First-principles data

| crystal | space group | case | theory | remark | result |
|---|---|---|---|---|---|
| amorphous indium-zinc oxide (1:3 In:Zn) | - | Zn atom (neighbours O at 1.93, 2.01, 2.03 and 2.07 Å; H at 2.02 Å; nearest metal Zn at 2.86 Å; 2.02 Å from the defect) at interstitial H (charge 0; as H on metal; nearest metals Zn at 1.7 Å, Zn at 2.0 Å, Zn at 2.0 Å, Zn at 2.7 Å and Zn at 3.1 Å) | DFT-r2SCAN | a learned potential made the glass; the structure isn't a minimum in HSE06; this form is never the stable one in HSE06 | s contribution to the local spin moment in the PAW sphere -0.005 electrons; p-projected spin density integrated over the atomic PAW sphere -0.003 electrons; d-orbital spin population in the atom's PAW sphere 0.018 electrons |
| 4H-SiC (P63mc) with In on 6.25% of the C sites (3.0×10²¹ cm⁻³) | - | periodic array of neutral dopants, site beside 4 Si (hexagonal), at the undoped r2SCAN lattice, site symmetry 3m, no spin-orbit coupling | DFT-r2SCAN | not checked against measurements; another form is close in energy, and other methods may prefer it; the conduction band edge is ill-defined | shift of the lowest split CBM level upon doping -2.641 eV; spectral weight of the lowest level of the split conduction band edge 11 %; conduction band edge shift ΔEc on doping (second-lowest split level) 0.014 eV; spectral weight of the second-lowest level formed by splitting of the conduction band edge Ec 13 %; doping-induced conduction band edge shift ΔEc for the third split level from the bottom 0.172 eV; spectral weight of the third-lowest level into which the conduction band edge splits 41 % |
| SiO2/4H-SiC (polar faces) | - | O atom (bonded to 1 C at 1.45 Å and 1 Si at 1.69 Å with an angle of 118°; 4.1 Å from the defect's centre; 0.5 Å into the amorphous SiO2 from the interface at the C face (000-1) of 4H-SiC) at an O vacancy (charge +2; 1.7 Å into the amorphous SiO2 from the interface at the C face (000-1) of 4H-SiC) in a stack | r2SCAN ΔSCF on HSE06 geometries | atoms' shifts narrowly missed their lab check; one small model of the interface | core-level shift (CLS) of O 1s from its mean binding energy inside the pristine (defect-free) amorphous SiO2 0.35 eV |
| CoCp2 adsorbed on β-Si3N4(0001) with 6.0 NH2 and 6.0 NH per nm² | - | coverage 0.67 per nm², intact | r2SCAN+rVV10 | - | deformation energy of the surface 0.01 eV; deformation energy of the adsorbate 0.00 eV; interaction term of the adsorption energy, with adsorbate and surface in their deformed geometries -0.54 eV; nonlocal vdW term of the adsorption energy -0.38 eV |
| ordinary-density a-SiO2 constructed with a bond-switching algorithm | - | reaction Si-O + H2O → Si-OH + H-O of one molecule with one Si-O bond, at one 1.62 Å bond picked as typical, with the attacked Si bonded to 4 O, and the leaving O to 2 Si at an angle of 157° to the bond | PBE0-D3(BJ) on r2SCAN+rVV10 geometries | the glass is a bond-switching model | calculated band gap Eg at Γ of the pristine host (no molecule present) 8.31 eV; calculated Γ-point electronic gap of the cell in the initial state (molecule in place, not yet reacted) 7.75 eV; calculated band gap Eg at Γ for the transition structure 7.63 eV; calculated Γ–Γ gap of the periodic cell in the product configuration 8.17 eV |
| isolated K⁰–Ag⁰ atom pair | - | lowest electronic state found, relative to the separate atoms | scalar-relativistic MP2 | not checked against measurements | V(r = 0.3 Å) 6244.5 eV; V(r = 0.35 Å) 4238.7 eV; V(r = 0.4 Å) 2961.5 eV; V(r = 0.45 Å) 2140.8 eV; V(r = 0.5 Å) 1588.6 eV; V(r = 0.6 Å) 928.1 eV |
| 3C-SiC | F-43m | Te on C's site, charge +1, 1 unpaired electron, no free-carrier scattering, 1e20 defects/cm³, 300 K, relaxation-time approximation | HSE06 (partly with r2SCAN force constants) + T-matrix and Boltzmann transport | the same calculation in r2SCAN missed its lab check on dopants that give free carriers; the defect's scattering is probably a little low; leaves out scattering by the defect's spin or reorientation; may not be converged in the phonon mesh | frequency below which phonons contribute 50% of κL 2.7 THz; cutoff phonon mean free path for 50% accumulation of κ_lat 370 nm |
| the gas-phase dissociation SiF3(NH3) → SiF2(NH3) + F | - | - | CCSD(T)//ωB97X-D3(BJ) | not checked against measurements | bond dissociation energy at 0 K 4.28 eV |
| Cl on O's site in amorphous InGaZnO4 | - | at an O site originally bonded to Ga at 1.86 Å, Zn at 1.97 Å, In at 2.21 Å | DD-PBE0 | a learned potential made the glass; not checked against measurements; one site in one model | incorporation energy of ½Cl2 into the O vacancy (initial charge 0, final charge +1, Fermi energy at the CBM, negative if exothermic) -1.33 eV; incorporation energy of ½Cl2 into the O vacancy (initial charge +2, final charge +1, Fermi energy at the CBM, negative if exothermic) -2.28 eV |
| reaction 2 Ru(Me-amd)2(CO)2(g) + 9 SiH2Cl2(g) → Ru2Si3(s) + 6 SiHCl3(g) + 4 CH3NCCH2(g) + 4 HCN(g) + 4 CO(g) + 12 H2(g) | - | Me-amd: N,N'-dimethylacetamidinate | r2SCAN+rVV10//rev-vdW-DF2 | this method missed its lab check, putting depositions too far uphill | electronic energy change of the reaction, ΔE 15.63 eV; reaction free energy ΔG(T = 200 °C, pi = 1 bar for each gas) 1.13 eV; reaction free energy ΔG(T = 300 °C, pi = 1 bar for each gas) -1.38 eV; reaction free energy ΔG(T = 400 °C, pi = 1 bar for each gas) -3.92 eV |
| clean TiN(100) | - | surface Ti atom (bonded to 5 N, and to O of the adsorbate; 0.1 Å below the adsorbate-free surface's top heavy atom) beside intact adsorbed acetic acid, coverage 0.86 per nm² | r2SCAN ΔSCF on r2SCAN+rVV10 geometries | its lab check passed, but had no case like this; its calibration, in a metal, may not carry over | Ti 2p3/2 core-level binding energy (CLBE, Fermi-level reference, aligned to one measured peak) 454.92 eV |
| amorphous In-Ga-Zn oxide (In:Ga:Zn = 2:1:3) | - | In atom (bonded to 5 O; 3.52 Å from the defect) at an O vacancy (charge +2; the missing O was bonded to 2 In and 2 Zn; nearest metals Zn at 2.5 Å, Zn at 2.5 Å, In at 2.5 Å, In at 3.0 Å and Zn at 3.1 Å) | DFT-r2SCAN | such values missed their lab check, which had only other elements; a learned potential made the glass | quadrupole coupling constant C_Q of ¹¹⁵In -160 MHz; EFG tensor asymmetry 0.65 |
| bilayer PtS2 in the antiparallel AbC CbA configuration | - | at -4% biaxial strain, sites lettered from the bottom, anions in capitals | r2SCAN+rVV10 | not checked against measurements | relative stacking energy (AbC AcB set to zero) 74.10 meV per unit cell; van der Waals gap (distance between facing atomic planes) 3.743 Å |
| 2H-MoS2 | P63/mmc | P on S's site next to interstitial H, 2H polytype, at the measured lattice, charge 0, C3v symmetry | RPBE | - | bond length r(H–P) in the defect centre 1.410 Å |
| amorphous gallium-zinc oxide (1:2 Ga:Zn) | - | O atom (neighbours Ga at 1.93 Å (which has 4 O), Ga at 1.97 Å (4 O), Zn at 2.05 Å (4 O), Ga at 2.08 Å (4 O); 2.69 Å from the defect) at an O vacancy (charge +2; the missing O was bonded to 2 Ga and 2 Zn; nearest metals Ga at 2.1 Å, Zn at 2.4 Å, Zn at 2.8 Å, Ga at 3.0 Å and Zn at 3.4 Å) | DFT-r2SCAN | such values missed their lab check; a learned potential made the glass; includes a lasting rearrangement of the glass | electric quadrupole coupling constant C_Q of the O-17 nucleus -2.41 MHz; EFG tensor asymmetry 0.64 |
| an isolated pair of neutral Sr and W atoms | - | lowest electronic state found, the interaction energy over the bare nuclei's repulsion | scalar-relativistic r2SCAN | not checked against measurements | interatomic screening function at 0.35 Å separation 0.0823; interatomic screening function at 0.4 Å separation 0.0645; interatomic screening function at 0.45 Å separation 0.0512; interatomic screening function at 0.5 Å separation 0.0404; interatomic screening function at 0.6 Å separation 0.0254; interatomic screening function at 0.7 Å separation 0.0168 |
| aqueous cleavage of the Si-O bond of Si(OH)3-OCH3 (a cluster model of deposited SiO2) by HF with H3O⁺ | - | 3 further explicit waters, etchant at 1 mol/L, its parts already together, associative path | ωB97M-V/SMD//B3LYP-D4 | this method missed its lab check | complexation free energy at 25 °C (reactant complex minus separated reactants) 23.5 kJ mol⁻¹; ΔG‡(TS1) relative to separated reactants (Si–F formation + 3 H transfers, 25 °C) 55.9 kJ mol⁻¹; Gibbs free energy change for forming the intermediate adduct from the separated reactants at 25 °C 8.5 kJ mol⁻¹; ΔG_TS2 relative to the free reactants (Si-O breaking, T = 25 °C) 14.3 kJ mol⁻¹; G(product complex) − G(separated reactants) at 25 °C -14.2 kJ mol⁻¹ |
| cyclo[C(CC)CHCHC(CH)CHCH]* → cyclo[C(C)CHCHC(CC)CHCH]* + H* on Ru(0001) | - | - | harmonic transition-state theory on r2SCAN+rVV10//rev-vdW-DF2 | the same calculation in rev-vdW-DF2 missed its lab check on barriers | log10 k_fwd (s⁻¹) at 200 °C 8.8; log10 k_fwd (s⁻¹) at 300 °C 9.6; log10 k_fwd (s⁻¹) at 400 °C 10.2; log10 of the reverse rate constant in s⁻¹ at 300 °C, per site at unit coverages 6.8 |
| amorphous Ga-Zn oxide (Ga:Zn = 1:5) | - | 12 Ga atoms, defect-free, quenched sample 2 | HSE06 on r2SCAN geometries | such values missed their lab check; a learned potential made the glass | mean absolute C_Q(⁷¹Ga) (all sites) 18.6 MHz |
| the gas-phase reaction SiH2I2 → SiHI + HI | - | - | rev-vdW-DF2//PBE0-D3(BJ) | not checked against measurements | ΔrH(298 K) 235.1 kJ mol⁻¹ |
| gas-phase reaction e + VO2F → VOF + O⁺ + 2e | - | - | PBE0-D3(BJ)//ωB97X-D3(BJ) | not checked against measurements | 0 K thermochemical threshold energy 19.01 eV |
| bilayer of H-MoSTe (S-Mo-Te from the bottom) on WSe2 sliding from AbA BaB to AbA CbC stacking | - | sites lettered from the bottom, anions in capitals, strained to a common lattice | optB86b-vdW | not checked against measurements; sensitive to the choice of valence shells | interlayer binding energy for AbA BaB stacking 25.16 meV Å⁻²; sliding energy barrier from AbA BaB stacking 19.77 meV per unit cell; activation energy per unit area for sliding away from the AbA BaB registry 2.075 meV Å⁻²; interlayer sliding barrier starting from AbA CbC stacking 10.03 meV per unit cell; ideal interlayer shear strength for sliding from AbA BaB stacking 478 MPa |
| unsupported 6-cation-layer (010) slab cleaved from ferroelectric o-Hf0.5Zr0.5O2 (Pca21) | - | polar axis c, Hf and Zr in alternate planes, with 1 × (3 O replaced by 2 N) on each face per 27 Å² cell | r2SCAN+rVV10 | not checked against measurements | average bond distance in metal layer 1 counting from the face with the higher vacuum energy 2.077 Å; average bond distance in metal layer 2 counting from the face with the higher vacuum energy 2.122 Å; average bond distance in metal layer 3 counting from the face with the higher vacuum energy 2.141 Å; average bond distance in metal layer 4 counting from the face with the higher vacuum energy 2.141 Å; average bond distance in metal layer 5 counting from the face with the higher vacuum energy 2.156 Å; average bond distance in metal layer 6 counting from the face with the higher vacuum energy 2.043 Å |
| a free-standing (001) film of 4 cation layers cut from polar orthorhombic (Pca21) ZrO2 | - | polar axis c, with 1 × (F⁻ added on the positive face and O replaced by F on the negative face) per 27 Å² cell | HSE06 on r2SCAN+rVV10 geometries | not checked against measurements; the k-mesh can miss a band edge | ionization potential E_vac − E_VBM at the positively polarized surface 6.96 eV; ionization potential (IP) of the negative polar face 8.11 eV; electron affinity (positive polarization face) 2.29 eV; electron affinity (negative polarization face) 3.44 eV; calculated band gap Eg (counting any surface states) 4.67 eV |
| R-stacked bilayer H-MoTe2 along the AbA BcB → AbA CaC sliding path | - | at -2% biaxial strain, sites lettered from the bottom, anions in capitals | DFT (LDA) | not checked against measurements | a (constrained to the lattice constant of an identically strained monolayer) 3.395 Å; change in the electrostatic potential jump, upper minus lower vacuum 110.3 mV; switchable vertical polarization in 2D (half the absolute difference in areal dipole density between the two states) 0.488 pC/m; activation energy for interlayer sliding 23.00 meV per unit cell; activation energy per unit area for layer sliding 2.304 meV Å⁻²; maximum interlayer shear stress 602 MPa |
| surface reaction SiCl2(CH3)2_ads → SiCl(CH3)2_ads + Cl_ads on single-crystal Cu(111) | - | - | harmonic transition-state theory on rev-vdW-DF2 | this method missed its lab check on barriers | log10 k_fwd (s⁻¹) at 200 °C 3.0; log10 k_fwd (s⁻¹) at 300 °C 4.6; log10 k_fwd (s⁻¹) at 400 °C 5.8; log10 of the reverse rate constant in s⁻¹ at 300 °C, per site at unit coverages 1.9; log10 of the reaction probability per incident gas molecule at 300 °C -8.0 |
| Cl interstitial in amorphous Ga-Zn-O (Ga:Zn = 2:1) | - | at a site where it rests at charge -1 as a chloride ion, with Cl bonded to Ga at 2.29 Å, Ga at 2.60 Å, Fermi level at the conduction band minimum, against ½Cl2 | DFT-r2SCAN | a learned potential made the glass; not checked against measurements; one site in one model | defect formation energy E^f[X^q] for q = -1 -1.02 eV |
| the reaction Mo(CO)3* → Mo(CO)2* + CO* on Mo/N-terminated β-Mo2N(001) | - | - | r2SCAN+rVV10//rev-vdW-DF2 | the same calculation in rev-vdW-DF2 missed its lab check; the saddle has no imaginary mode on a rigid slab | activation barrier relative to the adsorbed reactant 0.27 eV |
| gas-phase dissociation NiPr2 → NiPr + iPr | - | parent molecule: diisopropylaminyl radical | r2SCAN-D4//ωB97X-D3(BJ) | not checked against measurements | bond dissociation energy at 0 K 2.84 eV |
| corundum (Al2O3) | - | Pb incorporated on the Al sublattice (Pb_Al), charge +1 | r2SCAN + T-matrix | not checked against measurements; the defect's scattering is probably a little low; a weak resonance can come from the cell's size | resonance frequency for phonon scattering 3.2 THz |
| isolated Cu⁰–Tc⁰ atom pair | - | lowest electronic state found, head-on collision, by centre-of-mass energy | scalar-relativistic MP2 | not checked against measurements; less sure, as one determinant describes the pair poorly | closest-approach distance at 10 eV 1.530 Å; closest-approach distance at 30 eV 1.291 Å; closest-approach distance at 100 eV 1.038 Å; closest-approach distance at 300 eV 0.814 Å |
| amorphous In-Ga-Zn oxide (In:Ga:Zn = 2:1:1) | - | O atom (bonded to 1 Ga and 3 Zn; 3.33 Å from the defect) at an O vacancy holding two H (charge +2; as one H on metal and a hydroxyl; the missing O was bonded to 2 Ga and 1 Zn; nearest metals Ga at 1.8 Å, Ga at 1.9 Å, Zn at 2.1 Å, Ga at 2.5 Å and Ga at 3.7 Å) | DFT-r2SCAN | not checked against measurements; a learned potential made the glass; without the cell's charged background, about 0.2 eV higher per unit of positive charge; with the core hole its sign may differ | initial-state O 1s core-level binding energy shift relative to the O average in the defect-free film 0.08 eV; initial-state O 1s core-level shift (CLS) from the same atom's binding energy in the pristine structure -0.01 eV |